Compound & Space group & Case & Functional & Remark & ¹⁰³Rh isotropic hyperfine parameter a [MHz] & Anisotropic ¹⁰³Rh hyperfine constant b (A∥ = a + 2b) [MHz] \\
\hline
beta-Si3N4 & P63/m, no. 176 & Rh_{i}, charge +2, spin 1/2, about Ci symmetry, nucleus: Rh with 6 N at 2.29 to 2.49 Å, part of the defect and with the most spin & PBEsol on HSE06 geometries & transition-metal guests' couplings missed their lab check; the orbital term is left out, and may be large & 22.8 & -19.7 \\